Relaxed structures from a DFT study of Ti substituting for Sc at the coincidence interface of Al3Sc(111) with Ru(0001)

They can include metastable forms and reference structures, such as a clean host or a free molecule. Learned potentials proposed many of the starting structures, and made any amorphous part.

A periodic cell (Al54Ru52Sc17Ti), relaxed in r2SCAN with the first 25 atoms held:
124
Lattice="8.6688 5.0049 0 -8.6688 5.0049 0 0 0 22.5399" pbc="T T T"
Ru -1.45 5.388 18.533
Ru 0.716 7.213 18.533
Ru -1.947 8.177 18.533
Ru -0.723 2.644 18.589
Ru -3.371 3.463 18.593
Ru 3.981 3.914 18.589
Ru -5.94 4.21 18.589
Ru 1.167 4.574 18.629
Ru 6.015 5.798 18.593
Ru -3.961 6.318 18.629
Ru 3.344 6.512 18.593
Ru 0.113 9.886 18.629
Ru 1.996 1.921 18.665
Al 3.461 2.65 20.705
Al -2.259 2.723 20.696
Al 0.632 2.825 20.705
Al 4.818 5.204 20.696
Al -6.774 5.293 20.705
Al 3.428 7.845 20.696
Al -0.73 5.262 20.84
Al -2.417 7.616 20.84
Al 0.465 7.9 20.84
Sc -3.724 5.145 20.895
Sc 7.648 5.263 20.895
Sc 2.064 5.365 20.895
Al 0.551 1.095 0.645
Al 1.999 3.584 0.646
Al -5.235 6.091 0.648
Al -3.779 3.568 0.675
Sc -0.883 3.573 0.663
Sc 4.861 3.588 0.663
Al -2.32 6.082 0.682
Al 0.548 6.117 0.681
Al 3.454 6.11 0.675
Al 6.307 6.098 0.676
Al -0.915 8.582 0.683
Sc 2.004 8.616 0.663
Al -0.896 1.927 3.039
Sc 1.992 1.922 3.02
Al -5.237 4.425 3.04
Al -2.336 4.421 3.047
Al 0.549 4.422 3.036
Al 3.441 4.423 3.041
Al 6.318 4.421 3.047
Al -3.79 6.928 3.037
Sc -0.897 6.928 3.035
Al 1.993 6.938 3.048
Sc 4.882 6.928 3.033
Al 0.547 9.432 3.036
Al -2.348 2.765 5.407
Al 0.546 2.762 5.407
Al 3.437 2.757 5.408
Sc 1.993 5.247 5.425
Al -6.683 5.259 5.407
Sc -3.803 5.264 5.424
Al -0.906 5.251 5.393
Al 4.887 5.26 5.407
Sc 7.778 5.272 5.425
Al -2.349 7.774 5.394
Al 0.557 7.763 5.393
Al 3.431 7.756 5.407
Al 0.537 1.115 7.817
Al -3.831 3.596 7.783
Sc -0.926 3.632 7.767
Al 2.015 3.586 7.815
Sc 4.924 3.595 7.767
Al -5.256 6.076 7.815
Al -2.379 6.092 7.762
Al 0.56 6.07 7.76
Al 3.449 6.059 7.783
Al 6.343 6.131 7.783
Al -0.888 8.63 7.762
Sc 1.966 8.557 7.767
Ti 1.988 1.927 10.026
Sc -0.905 6.932 10.044
Sc 4.87 6.933 10.121
Al -0.82 2.176 10.237
Al 3.607 4.226 10.236
Al -5.496 4.377 10.239
Al 0.618 4.397 10.242
Al 6.543 4.542 10.189
Al -2.547 4.562 10.197
Al 1.965 6.688 10.196
Al -3.853 6.873 10.246
Al 0.529 9.514 10.247
Ru -1.18 1.036 12.346
Ru 3.488 2.361 12.307
Ru 0.865 2.991 12.302
Ru -4.321 4.609 12.348
Ru -7.033 5.41 12.306
Ru 0.239 5.821 12.307
Ru -2.417 6.492 12.311
Ru -0.502 8.453 12.311
Ru -1.759 3.76 12.371
Ru 5.469 4.244 12.368
Ru 2.823 5.111 12.351
Ru 2.286 7.756 12.374
Ru 4.888 6.923 12.562
Ru -0.655 2.633 14.44
Ru 3.943 3.857 14.44
Ru -5.967 4.271 14.441
Ru 1.296 4.579 14.424
Ru -8.625 4.986 14.425
Ru -1.326 5.368 14.408
Ru -4.02 6.198 14.427
Ru 0.67 7.324 14.407
Ru -2.022 8.076 14.407
Ru 1.996 1.92 14.459
Ru -3.313 3.484 14.491
Ru 6.008 5.731 14.489
Ru 3.296 6.548 14.492
Ru -1.07 1.107 16.52
Ru 3.534 2.329 16.525
Ru 0.872 3.048 16.525
Ru -1.769 3.833 16.515
Ru 5.533 4.226 16.516
Ru -4.436 4.677 16.523
Ru 2.823 4.981 16.521
Ru -7.087 5.39 16.525
Ru 0.196 5.753 16.468
Ru -2.453 6.57 16.467
Ru 4.887 6.925 16.517
Ru 2.223 7.716 16.517
Ru -0.422 8.454 16.467

A periodic cell (Al54Ru52Sc17Ti), relaxed in r2SCAN with the first 25 atoms held:
124
Lattice="8.6688 5.0049 0 -8.6688 5.0049 0 0 0 22.5399" pbc="T T T"
Ru -1.45 5.388 18.533
Ru 0.716 7.213 18.533
Ru -1.947 8.177 18.533
Ru -0.723 2.644 18.589
Ru -3.371 3.463 18.593
Ru 3.981 3.914 18.589
Ru -5.94 4.21 18.589
Ru 1.167 4.574 18.629
Ru 6.015 5.798 18.593
Ru -3.961 6.318 18.629
Ru 3.344 6.512 18.593
Ru 0.113 9.886 18.629
Ru 1.996 1.921 18.665
Al 3.461 2.65 20.705
Al -2.259 2.723 20.696
Al 0.632 2.825 20.705
Al 4.818 5.204 20.696
Al -6.774 5.293 20.705
Al 3.428 7.845 20.696
Al -0.73 5.262 20.84
Al -2.417 7.616 20.84
Al 0.465 7.9 20.84
Sc -3.724 5.145 20.895
Sc 7.648 5.263 20.895
Sc 2.064 5.365 20.895
Al 0.552 1.097 0.643
Al 2 3.586 0.644
Al -5.234 6.093 0.645
Al -3.777 3.57 0.674
Sc -0.882 3.575 0.663
Sc 4.863 3.59 0.662
Al -2.318 6.084 0.68
Al 0.549 6.119 0.679
Al 3.455 6.112 0.673
Al 6.309 6.099 0.675
Al -0.914 8.583 0.681
Sc 2.005 8.617 0.663
Al -0.894 1.928 3.037
Sc 1.994 1.926 3.014
Al -5.234 4.429 3.037
Al -2.332 4.423 3.047
Al 0.551 4.425 3.035
Al 3.441 4.426 3.038
Al 6.319 4.423 3.047
Al -3.787 6.931 3.035
Sc -0.895 6.931 3.033
Al 1.995 6.941 3.047
Sc 4.884 6.931 3.032
Al 0.549 9.435 3.034
Al -2.343 2.765 5.407
Al 0.546 2.765 5.396
Al 3.44 2.765 5.396
Al -6.676 5.261 5.396
Sc -3.785 5.267 5.418
Al -0.899 5.259 5.397
Sc 1.99 5.265 5.418
Al 4.885 5.267 5.406
Sc 7.772 5.264 5.419
Al -2.345 7.773 5.397
Al 0.555 7.769 5.396
Al 3.438 7.764 5.406
Al 0.524 1.107 7.774
Al -3.816 3.604 7.785
Sc -0.916 3.631 7.764
Al 2.013 3.614 7.772
Sc 4.92 3.599 7.763
Al -5.231 6.076 7.771
Al -2.353 6.108 7.781
Al 0.545 6.088 7.778
Al 3.447 6.074 7.786
Al 6.343 6.126 7.785
Al -0.886 8.612 7.78
Sc 1.972 8.572 7.764
Ti -0.9 6.939 9.967
Sc 1.994 1.933 10.074
Sc 4.877 6.945 10.126
Al -0.876 2.195 10.229
Al -5.479 4.321 10.233
Al 3.655 4.284 10.224
Al 0.508 4.45 10.237
Al 6.555 4.474 10.201
Al -2.485 4.618 10.211
Al 1.9 6.721 10.206
Al -3.742 6.97 10.242
Al 0.545 9.397 10.24
Ru -1.165 1.031 12.328
Ru 3.529 2.366 12.326
Ru 0.839 3.024 12.323
Ru -4.326 4.62 12.336
Ru 2.81 5.097 12.336
Ru -7.046 5.372 12.325
Ru 0.206 5.849 12.288
Ru -2.375 6.504 12.292
Ru -0.513 8.409 12.287
Ru -1.778 3.737 12.386
Ru 5.461 4.267 12.383
Ru 2.311 7.75 12.389
Ru 4.887 6.92 12.567
Ru 1.996 1.92 14.444
Ru -0.654 2.629 14.443
Ru 3.94 3.856 14.443
Ru -5.965 4.272 14.444
Ru 1.293 4.587 14.423
Ru -1.328 5.365 14.41
Ru -4.01 6.196 14.424
Ru 0.672 7.322 14.409
Ru -2.021 8.078 14.409
Ru 0.038 9.983 14.422
Ru -3.322 3.487 14.495
Ru 6.018 5.735 14.493
Ru 3.296 6.535 14.497
Ru -1.065 1.105 16.522
Ru 3.535 2.328 16.523
Ru 0.872 3.049 16.523
Ru -1.771 3.831 16.517
Ru 5.533 4.228 16.518
Ru -4.436 4.68 16.524
Ru 2.82 4.977 16.523
Ru -7.089 5.39 16.523
Ru 0.195 5.754 16.468
Ru -2.453 6.57 16.468
Ru 4.886 6.924 16.518
Ru 2.225 7.713 16.518
Ru -0.421 8.453 16.467

A periodic cell (Al54Ru52Sc17Ti), relaxed in r2SCAN with the first 25 atoms held:
124
Lattice="8.6688 5.0049 0 -8.6688 5.0049 0 0 0 22.5399" pbc="T T T"
Ru -1.45 5.388 18.533
Ru 0.716 7.213 18.533
Ru -1.947 8.177 18.533
Ru -0.723 2.644 18.589
Ru -3.371 3.463 18.593
Ru 3.981 3.914 18.589
Ru -5.94 4.21 18.589
Ru 1.167 4.574 18.629
Ru 6.015 5.798 18.593
Ru -3.961 6.318 18.629
Ru 3.344 6.512 18.593
Ru 0.113 9.886 18.629
Ru 1.996 1.921 18.665
Al 3.461 2.65 20.705
Al -2.259 2.723 20.696
Al 0.632 2.825 20.705
Al 4.818 5.204 20.696
Al -6.774 5.293 20.705
Al 3.428 7.845 20.696
Al -0.73 5.262 20.84
Al -2.417 7.616 20.84
Al 0.465 7.9 20.84
Sc -3.724 5.145 20.895
Sc 7.648 5.263 20.895
Sc 2.064 5.365 20.895
Al 0.556 1.095 0.646
Al 2.003 3.583 0.647
Al -5.232 6.091 0.649
Al -3.775 3.568 0.676
Sc -0.88 3.572 0.664
Sc 4.866 3.588 0.663
Al -2.315 6.083 0.682
Al 0.551 6.117 0.682
Al 3.459 6.11 0.675
Al 6.311 6.098 0.678
Al -0.912 8.581 0.684
Sc 2.008 8.616 0.667
Al -0.891 1.927 3.037
Sc 1.999 1.917 3.027
Al -5.235 4.423 3.044
Al -2.326 4.421 3.046
Al 0.556 4.421 3.034
Al 3.447 4.421 3.038
Al 6.323 4.422 3.046
Al -3.781 6.929 3.035
Sc -0.885 6.931 3.044
Sc 4.884 6.931 3.041
Al 0.558 9.43 3.04
Al 2 6.943 3.053
Al -2.342 2.762 5.413
Al 0.558 2.758 5.408
Al 3.447 2.754 5.407
Al -6.673 5.238 5.43
Sc 2.004 5.248 5.409
Sc -3.78 5.263 5.407
Al -0.891 5.255 5.399
Al 4.894 5.267 5.412
Sc 7.775 5.269 5.409
Al -2.335 7.77 5.399
Al 0.581 7.773 5.422
Al 3.427 7.765 5.434
Ti 1.984 8.554 7.74
Al 0.55 1.07 7.776
Al -3.853 3.588 7.776
Sc -0.908 3.634 7.769
Al 2.031 3.603 7.776
Sc 4.941 3.596 7.766
Al -5.247 6.03 7.772
Al -2.368 6.089 7.753
Al 0.594 6.104 7.752
Al 3.447 6.091 7.772
Al 6.357 6.129 7.777
Al -0.834 8.625 7.757
Sc -0.908 6.913 10.041
Sc 2.001 1.917 10.081
Sc 4.894 6.92 10.114
Al -0.861 2.204 10.236
Al -5.486 4.28 10.182
Al 3.667 4.269 10.222
Al 0.606 4.426 10.236
Al -2.563 4.559 10.188
Al 6.591 4.554 10.193
Al 1.974 6.708 10.168
Al -3.801 6.909 10.238
Al 0.577 9.406 10.2
Ru -1.173 1.047 12.344
Ru 3.536 2.362 12.336
Ru 0.836 3.029 12.332
Ru -4.345 4.619 12.317
Ru 2.815 5.09 12.336
Ru -7.064 5.362 12.317
Ru 0.236 5.814 12.313
Ru -2.424 6.497 12.317
Ru -0.49 8.461 12.305
Ru -1.773 3.764 12.374
Ru 5.475 4.253 12.364
Ru 2.283 7.742 12.369
Ru 4.885 6.921 12.558
Ru 1.993 1.918 14.443
Ru -0.664 2.638 14.445
Ru 3.947 3.862 14.439
Ru -5.968 4.265 14.436
Ru 1.298 4.586 14.429
Ru -8.634 4.985 14.426
Ru -1.329 5.369 14.412
Ru -4.018 6.189 14.427
Ru 0.67 7.323 14.411
Ru -2.02 8.08 14.407
Ru -3.323 3.491 14.482
Ru 6.008 5.734 14.487
Ru 3.295 6.54 14.49
Ru -1.07 1.108 16.521
Ru 3.533 2.329 16.521
Ru 0.872 3.048 16.522
Ru -1.776 3.833 16.516
Ru 5.533 4.228 16.517
Ru -4.44 4.676 16.521
Ru 2.823 4.98 16.522
Ru -7.089 5.389 16.521
Ru 0.195 5.754 16.47
Ru -2.455 6.571 16.469
Ru 4.885 6.927 16.515
Ru 2.224 7.714 16.515
Ru -0.423 8.454 16.469

A periodic cell (Al54Ru52Sc17Ti), relaxed in r2SCAN with the first 25 atoms held:
124
Lattice="8.6688 5.0049 0 -8.6688 5.0049 0 0 0 22.5399" pbc="T T T"
Ru -1.45 5.388 18.533
Ru 0.716 7.213 18.533
Ru -1.947 8.177 18.533
Ru -0.723 2.644 18.589
Ru -3.371 3.463 18.593
Ru 3.981 3.914 18.589
Ru -5.94 4.21 18.589
Ru 1.167 4.574 18.629
Ru 6.015 5.798 18.593
Ru -3.961 6.318 18.629
Ru 3.344 6.512 18.593
Ru 0.113 9.886 18.629
Ru 1.996 1.921 18.665
Al 3.461 2.65 20.705
Al -2.259 2.723 20.696
Al 0.632 2.825 20.705
Al 4.818 5.204 20.696
Al -6.774 5.293 20.705
Al 3.428 7.845 20.696
Al -0.73 5.262 20.84
Al -2.417 7.616 20.84
Al 0.465 7.9 20.84
Sc -3.724 5.145 20.895
Sc 7.648 5.263 20.895
Sc 2.064 5.365 20.895
Al 0.551 1.1 0.645
Al 1.999 3.59 0.646
Al -5.235 6.096 0.647
Al -3.778 3.574 0.676
Sc -0.883 3.577 0.663
Sc 4.862 3.594 0.662
Al -2.319 6.088 0.682
Al 0.548 6.122 0.68
Al 3.454 6.115 0.674
Al 6.308 6.103 0.675
Al -0.915 8.587 0.683
Sc 2.005 8.621 0.662
Al -0.896 1.935 3.038
Sc 1.992 1.931 3.018
Al -5.236 4.434 3.038
Al -2.334 4.429 3.047
Al 0.55 4.432 3.034
Al 3.441 4.432 3.039
Al 6.318 4.429 3.047
Al -3.789 6.936 3.035
Sc -0.896 6.937 3.036
Al 1.994 6.948 3.047
Sc 4.883 6.937 3.032
Al 0.547 9.441 3.034
Al -2.347 2.776 5.409
Al 0.545 2.777 5.401
Al 3.441 2.77 5.4
Al -6.683 5.268 5.4
Sc -3.793 5.268 5.418
Al -0.901 5.264 5.394
Sc 1.998 5.271 5.418
Al 4.885 5.274 5.407
Sc 7.766 5.282 5.42
Al -2.349 7.783 5.394
Al 0.555 7.779 5.394
Al 3.434 7.771 5.409
Al 0.518 1.122 7.784
Al -3.83 3.6 7.8
Sc -0.921 3.647 7.766
Al 2.017 3.624 7.783
Sc 4.923 3.609 7.762
Al -5.237 6.081 7.781
Al -2.376 6.106 7.77
Al 0.564 6.087 7.767
Al 3.466 6.085 7.799
Al 6.327 6.157 7.8
Al -0.891 8.649 7.771
Sc 1.966 8.577 7.767
Ti 4.868 6.968 10.033
Sc 1.992 1.942 10.091
Sc -0.9 6.948 10.062
Al -0.942 2.226 10.237
Al -5.48 4.27 10.243
Al 3.708 4.337 10.231
Al 0.553 4.428 10.243
Al -2.605 4.55 10.203
Al 6.533 4.632 10.192
Al 2.027 6.663 10.196
Al -3.794 6.953 10.245
Al 0.532 9.469 10.247
Ru -1.14 1.035 12.34
Ru 3.539 2.357 12.344
Ru 0.84 3.035 12.34
Ru -4.339 4.631 12.349
Ru 2.803 5.077 12.349
Ru -7.056 5.369 12.343
Ru 0.238 5.808 12.327
Ru -2.428 6.497 12.328
Ru -0.486 8.456 12.333
Ru -1.759 3.779 12.378
Ru 5.492 4.221 12.376
Ru 4.889 6.914 12.448
Ru 2.267 7.745 12.383
Ru -0.662 2.637 14.448
Ru 3.952 3.859 14.447
Ru -5.966 4.26 14.449
Ru 1.298 4.58 14.436
Ru -8.627 4.985 14.437
Ru -1.33 5.368 14.419
Ru -4.017 6.193 14.437
Ru 0.672 7.317 14.42
Ru -2.015 8.075 14.419
Ru 1.996 1.919 14.452
Ru -3.324 3.456 14.463
Ru 5.997 5.748 14.461
Ru 3.323 6.545 14.465
Ru -1.078 1.108 16.516
Ru 3.534 2.329 16.525
Ru 0.873 3.046 16.525
Ru -1.781 3.829 16.512
Ru 5.539 4.236 16.513
Ru -4.432 4.667 16.518
Ru 2.829 4.986 16.517
Ru -7.086 5.391 16.525
Ru 0.195 5.75 16.474
Ru -2.454 6.569 16.474
Ru 4.888 6.922 16.513
Ru 2.232 7.705 16.514
Ru -0.42 8.453 16.474

A slab (Al54Ru52Sc17Ti), relaxed in r2SCAN with the first 25 atoms held:
124
Lattice="8.6688 5.0049 0 -8.6688 5.0049 0 0 0 33.41" pbc="T T F"
Ru -1.451 5.388 12.631
Ru 0.715 7.212 12.631
Ru -1.948 8.176 12.631
Ru -0.724 2.643 12.686
Ru -3.372 3.462 12.69
Ru 3.98 3.913 12.686
Ru -5.941 4.21 12.686
Ru 1.166 4.573 12.726
Ru 6.014 5.797 12.69
Ru -3.962 6.317 12.726
Ru 3.343 6.512 12.69
Ru 0.112 9.886 12.726
Ru 1.995 1.92 12.762
Al 3.46 2.649 14.802
Al -2.259 2.723 14.794
Al 0.631 2.825 14.802
Al 4.817 5.203 14.794
Al -6.775 5.292 14.802
Al 3.427 7.845 14.794
Al -0.731 5.261 14.937
Al -2.418 7.616 14.937
Al 0.465 7.899 14.937
Sc -3.725 5.145 14.993
Sc 7.647 5.262 14.993
Sc 2.063 5.365 14.993
Ru -1.111 1.146 6.503
Ru 3.547 2.308 6.501
Ru 0.882 3.063 6.5
Ru -1.789 3.835 6.504
Ru 5.547 4.231 6.504
Ru -4.45 4.615 6.504
Ru 2.884 4.991 6.503
Ru -7.11 5.382 6.5
Ru 0.206 5.763 6.499
Ru -2.446 6.548 6.5
Ru 4.885 6.921 6.504
Ru 2.226 7.691 6.505
Ru -0.44 8.453 6.5
Ru 1.996 1.917 8.514
Ru -0.673 2.674 8.517
Ru -3.346 3.463 8.523
Ru 3.986 3.849 8.519
Ru -5.994 4.233 8.517
Ru 1.317 4.597 8.515
Ru -1.354 5.377 8.508
Ru 6.005 5.769 8.523
Ru -4.012 6.169 8.516
Ru 3.328 6.527 8.523
Ru 0.674 7.295 8.507
Ru -2.001 8.094 8.507
Ru 0.013 9.999 8.514
Ru -1.085 1.122 10.612
Ru 3.532 2.323 10.616
Ru 0.874 3.05 10.615
Ru -1.797 3.832 10.608
Ru 5.548 4.246 10.609
Ru -4.445 4.657 10.614
Ru 2.841 4.984 10.613
Ru -7.094 5.389 10.616
Ru 0.192 5.745 10.581
Ru -2.46 6.573 10.581
Ru 4.884 6.925 10.595
Ru 2.233 7.689 10.608
Ru -0.419 8.456 10.58
Al 0.55 1.097 17.282
Al -3.779 3.569 17.307
Sc -0.881 3.573 17.296
Al 1.999 3.586 17.282
Sc 4.859 3.589 17.296
Al -5.236 6.094 17.282
Al -2.32 6.084 17.317
Al 0.548 6.118 17.318
Al 3.454 6.113 17.307
Al 6.306 6.1 17.308
Al -0.916 8.583 17.318
Sc 2.003 8.619 17.296
Sc 1.993 1.926 19.646
Al -0.897 1.93 19.67
Al -5.236 4.426 19.672
Al -2.332 4.423 19.682
Al 0.549 4.428 19.668
Al 3.439 4.427 19.671
Al 6.316 4.422 19.682
Al -3.787 6.931 19.669
Sc -0.897 6.931 19.665
Al 1.992 6.944 19.682
Sc 4.881 6.931 19.655
Al 0.546 9.434 19.669
Al -2.347 2.764 22.035
Al 0.541 2.766 22.022
Al 3.441 2.767 22.023
Al -6.679 5.261 22.027
Sc -3.794 5.269 22.045
Al -0.902 5.268 22.038
Sc 1.99 5.262 22.046
Al 4.881 5.268 22.038
Sc 7.772 5.269 22.046
Al -2.341 7.771 22.035
Al 0.546 7.766 22.035
Al 3.436 7.766 22.034
Al 0.527 1.087 24.423
Al -3.792 3.628 24.436
Sc -0.904 3.601 24.375
Al 1.988 3.621 24.419
Sc 4.88 3.602 24.375
Al -5.22 6.093 24.424
Al -2.372 6.089 24.442
Al 0.567 6.088 24.441
Al 3.41 6.089 24.439
Al 6.345 6.09 24.44
Al -0.9 8.636 24.436
Sc 1.989 8.602 24.376
Ti 1.985 1.942 26.519
Sc -0.905 6.945 26.723
Sc 4.876 6.946 26.723
Al -0.84 1.916 26.89
Al 0.591 4.398 26.888
Al 3.379 4.398 26.885
Al -5.251 4.51 26.896
Al -2.386 4.464 26.886
Al 6.357 4.463 26.89
Al -3.855 6.922 26.893
Al 1.986 6.901 26.887
Al 0.554 9.514 26.889

A slab (Al54Ru52Sc17Ti), relaxed in r2SCAN with the first 25 atoms held:
124
Lattice="8.6688 5.0049 0 -8.6688 5.0049 0 0 0 33.41" pbc="T T F"
Ru -1.451 5.388 12.631
Ru 0.715 7.212 12.631
Ru -1.948 8.176 12.631
Ru -0.724 2.643 12.686
Ru -3.372 3.462 12.69
Ru 3.98 3.913 12.686
Ru -5.941 4.21 12.686
Ru 1.166 4.573 12.726
Ru 6.014 5.797 12.69
Ru -3.962 6.317 12.726
Ru 3.343 6.512 12.69
Ru 0.112 9.886 12.726
Ru 1.995 1.92 12.762
Al 3.46 2.649 14.802
Al -2.259 2.723 14.794
Al 0.631 2.825 14.802
Al 4.817 5.203 14.794
Al -6.775 5.292 14.802
Al 3.427 7.845 14.794
Al -0.731 5.261 14.937
Al -2.418 7.616 14.937
Al 0.465 7.899 14.937
Sc -3.725 5.145 14.993
Sc 7.647 5.262 14.993
Sc 2.063 5.365 14.993
Ru -1.111 1.146 6.503
Ru 3.547 2.308 6.502
Ru 0.882 3.063 6.5
Ru -1.789 3.835 6.504
Ru 5.547 4.231 6.504
Ru -4.45 4.615 6.504
Ru 2.884 4.991 6.504
Ru -7.11 5.383 6.501
Ru 0.206 5.763 6.499
Ru -2.446 6.548 6.5
Ru 4.885 6.921 6.505
Ru 2.226 7.692 6.505
Ru -0.44 8.453 6.5
Ru 1.996 1.917 8.514
Ru -0.673 2.674 8.517
Ru -3.346 3.463 8.523
Ru 3.986 3.849 8.519
Ru -5.995 4.233 8.518
Ru 1.317 4.597 8.515
Ru -1.354 5.377 8.507
Ru 6.005 5.769 8.523
Ru -4.012 6.169 8.516
Ru 3.328 6.527 8.523
Ru 0.674 7.295 8.507
Ru -2.001 8.094 8.507
Ru 0.013 9.999 8.514
Ru -1.085 1.122 10.612
Ru 3.532 2.323 10.616
Ru 0.874 3.05 10.616
Ru -1.797 3.832 10.608
Ru 5.547 4.247 10.609
Ru -4.445 4.656 10.614
Ru 2.841 4.984 10.613
Ru -7.094 5.39 10.616
Ru 0.193 5.745 10.581
Ru -2.46 6.573 10.58
Ru 4.883 6.925 10.595
Ru 2.233 7.689 10.608
Ru -0.419 8.456 10.58
Al 0.552 1.098 17.282
Al -3.779 3.568 17.307
Sc -0.882 3.573 17.295
Al 1.999 3.586 17.283
Sc 4.86 3.59 17.294
Al -5.237 6.096 17.283
Al -2.32 6.084 17.318
Al 0.547 6.119 17.317
Al 3.454 6.114 17.308
Al 6.306 6.1 17.309
Al -0.917 8.583 17.318
Sc 2.002 8.621 17.292
Al -0.898 1.931 19.666
Sc 1.993 1.922 19.656
Al -5.239 4.425 19.668
Al -2.331 4.423 19.676
Al 0.549 4.427 19.663
Al 3.439 4.426 19.666
Al 6.315 4.423 19.676
Al -3.786 6.932 19.663
Sc -0.893 6.934 19.673
Al 1.992 6.949 19.676
Sc 4.878 6.934 19.663
Al 0.55 9.433 19.665
Al -2.345 2.763 22.036
Al 0.55 2.76 22.032
Al 3.433 2.76 22.032
Al -6.678 5.247 22.043
Sc -3.787 5.268 22.026
Al -0.897 5.269 22.039
Sc 1.991 5.263 22.026
Al 4.878 5.269 22.038
Sc 7.768 5.269 22.027
Al -2.341 7.768 22.035
Al 0.564 7.779 22.042
Al 3.418 7.779 22.041
Ti 1.989 8.604 24.257
Al 0.547 1.045 24.42
Al -3.835 3.627 24.419
Sc -0.901 3.599 24.363
Al 1.989 3.635 24.423
Sc 4.877 3.599 24.362
Al -5.237 6.051 24.421
Al -2.377 6.084 24.428
Al 0.59 6.128 24.423
Al 3.388 6.128 24.421
Al 6.355 6.084 24.428
Al -0.855 8.633 24.419
Sc 1.987 1.946 26.712
Sc -0.91 6.938 26.712
Sc 4.884 6.938 26.711
Al -5.268 4.42 26.823
Al 1.988 6.978 26.82
Al 0.574 9.425 26.818
Al -0.898 1.895 26.855
Al -2.385 4.457 26.853
Al 0.575 4.463 26.855
Al 3.399 4.463 26.851
Al 6.357 4.455 26.861
Al -3.795 6.902 26.856

A slab (Al54Ru52Sc17Ti), relaxed in r2SCAN with the first 25 atoms held:
124
Lattice="8.6688 5.0049 0 -8.6688 5.0049 0 0 0 33.41" pbc="T T F"
Ru -1.451 5.388 12.631
Ru 0.715 7.212 12.631
Ru -1.948 8.176 12.631
Ru -0.724 2.643 12.686
Ru -3.372 3.462 12.69
Ru 3.98 3.913 12.686
Ru -5.941 4.21 12.686
Ru 1.166 4.573 12.726
Ru 6.014 5.797 12.69
Ru -3.962 6.317 12.726
Ru 3.343 6.512 12.69
Ru 0.112 9.886 12.726
Ru 1.995 1.92 12.762
Al 3.46 2.649 14.802
Al -2.259 2.723 14.794
Al 0.631 2.825 14.802
Al 4.817 5.203 14.794
Al -6.775 5.292 14.802
Al 3.427 7.845 14.794
Al -0.731 5.261 14.937
Al -2.418 7.616 14.937
Al 0.465 7.899 14.937
Sc -3.725 5.145 14.993
Sc 7.647 5.262 14.993
Sc 2.063 5.365 14.993
Ti 1.995 1.92 4.82
Ru -1.125 1.148 6.487
Ru 3.658 2.336 6.452
Ru 0.797 3.143 6.451
Ru -1.783 3.85 6.503
Ru 5.558 4.221 6.503
Ru -4.444 4.608 6.487
Ru 2.883 5.004 6.487
Ru -7.135 5.273 6.453
Ru 0.231 5.749 6.496
Ru -2.473 6.536 6.497
Ru 4.886 6.917 6.504
Ru 2.211 7.689 6.503
Ru -0.44 8.48 6.497
Ru -0.007 0.008 8.525
Ru 1.997 1.917 8.522
Ru -0.686 2.655 8.533
Ru -3.348 3.457 8.527
Ru 3.974 3.871 8.533
Ru -5.97 4.232 8.533
Ru 1.341 4.605 8.527
Ru -1.345 5.381 8.508
Ru 6 5.772 8.527
Ru -4.018 6.142 8.528
Ru 3.332 6.53 8.527
Ru 0.666 7.302 8.508
Ru -2.003 8.085 8.509
Ru -1.082 1.118 10.629
Ru 3.541 2.323 10.611
Ru 0.871 3.058 10.611
Ru -1.8 3.836 10.606
Ru 5.551 4.247 10.607
Ru -4.443 4.661 10.631
Ru 2.837 4.984 10.63
Ru -7.099 5.384 10.61
Ru 0.192 5.747 10.579
Ru -2.459 6.573 10.579
Ru 4.885 6.924 10.599
Ru 2.231 7.686 10.606
Ru -0.419 8.456 10.579
Al 0.551 1.097 17.284
Al -3.779 3.569 17.307
Sc -0.882 3.573 17.293
Al 1.999 3.585 17.285
Sc 4.86 3.59 17.293
Al -5.236 6.094 17.285
Al -2.319 6.083 17.316
Al 0.549 6.118 17.316
Al 3.454 6.112 17.308
Al 6.307 6.1 17.308
Al -0.916 8.583 17.316
Sc 2.003 8.618 17.293
Al -0.896 1.93 19.669
Sc 1.993 1.925 19.657
Al -5.235 4.426 19.669
Al -2.333 4.423 19.676
Al 0.551 4.428 19.666
Al 3.439 4.426 19.669
Al 6.316 4.423 19.676
Al -3.787 6.931 19.667
Sc -0.897 6.931 19.667
Al 1.993 6.943 19.676
Sc 4.882 6.931 19.658
Al 0.546 9.435 19.666
Al -2.337 2.76 22.023
Al 0.548 2.762 22.034
Al 3.435 2.761 22.035
Al -6.678 5.266 22.036
Sc -3.795 5.269 22.044
Al -0.893 5.262 22.027
Sc 1.991 5.258 22.047
Al 4.875 5.263 22.025
Sc 7.775 5.27 22.046
Al -2.348 7.764 22.026
Al 0.545 7.773 22.025
Al 3.438 7.773 22.023
Sc -0.912 3.605 24.35
Sc 4.889 3.606 24.35
Sc 1.99 8.591 24.35
Al -3.796 3.629 24.419
Al -2.374 6.093 24.425
Al 0.564 6.083 24.424
Al 3.413 6.083 24.422
Al 6.35 6.093 24.423
Al -0.896 8.635 24.421
Al 0.57 1.11 24.539
Al 1.989 3.57 24.54
Al -5.26 6.116 24.535
Sc -0.903 6.943 26.716
Sc 4.876 6.943 26.712
Al -0.942 1.862 26.773
Al -5.154 4.444 26.77
Al 0.582 4.51 26.779
Al 3.391 4.51 26.775
Al -3.754 6.867 26.775
Al 0.457 9.444 26.775
Al -2.338 4.435 26.881
Al 6.309 4.435 26.884
Al 1.987 6.955 26.882
